Task: estimate the HISS result for a (112̄0)-oriented film of Al₂InNAs₂ (≈8-Å-thick layer with the outermost As substituted by P, indices in the ordered crystal's lattice basis).
Answer: electron affinity 4.08 eV

Task: estimate the DFT (r2SCAN) result for the (100) surface of Na3TaS4 (I-42m) (12.3 Å film).
Answer: electron affinity 3.20 eV

Task: estimate the hybrid DFT (HSE06) result for a (112̄0) slab of ordered W₀.₅Mo₀.₅AlN₂ (P3m1, no. 156) (4.5 Å thick film).
Answer: electron affinity 3.14 eV

Task: estimate the DFT (r2SCAN) result for a (101) slab of PbBaCl₄ (P4/mmm, no. 123) (12.2 Å thick film).
Answer: electron affinity 3.53 eV

Task: estimate the SCAN+rVV10 result for a (100) slab of ordered Ga₀.₂Al₀.₈As₀.₈Sb₀.₂ (I4̄m2, no. 119) (8.2 Å thick film).
Answer: electron affinity 4.17 eV

Task: estimate the hybrid DFT (HSE06) result for a (100) slab of ordered Mg₀.₄Zn₀.₆S₀.₈Se₀.₂ (I4̄m2, no. 119) (7.8 Å thick film).
Answer: electron affinity 3.18 eV

Q: What does r2SCAN+D3(BJ) give for a (112̄0) slab of GaCdSbTe (R3m, no. 160) (4.4 Å thick film)?
A: The electron affinity is 3.56 eV.

Q: What does DFT-PBEsol give for a (110) slab of SnHfS₃Se (Imm2, no. 44) (15.6 Å thick film)?
A: The electron affinity is 5.41 eV.